Simulation summary

r2SCAN with HSE06 band edges predicts that Se on Ge's site in Mg2GeSe4 (Pnma) (remark: further charges may be stable) has an emission width at 300 K (hole capture at charge -1) of 0.51 eV.
r2SCAN with HSE06 band edges predicts that nitrogen on the oxygen site in MgHgO2 (R-3m) has an emission width at 300 K (hole capture at charge -1) of 0.44 eV.
HSE06 gives chromium on the antimony site in orthorhombic antimony trisulfide (site 4c at 0.35 0.25 0.96) an emission width at 300 K (hole capture at charge -1) of 0.44 eV.
r2SCAN with HSE06 band edges gives K on Ba's site in Ba8Al10O5(BO3)12 (P-1) (site 2i at 0.28 0.45 0.86) (remark: further charges may be stable) an emission width at 300 K (electron capture at charge 0) of 0.92 eV.